DD-PBE0 on HSE06 geometries gives the point defect Cu_i in alpha-quartz silicon(IV) oxide (space group P3221) (charge 0, spin 1/2, about C2 symmetry, nucleus: Cu with 2 O at 2.15 to 2.16 Å and 1 Si at 2.33 Å, part of the defect and with the most spin) (remark: not checked against measurements; this charge is never the stable one; the sign means little, as η is near 1) a nuclear quadrupole coupling constant e²qQ/h of ⁶³Cu of 26.7 MHz.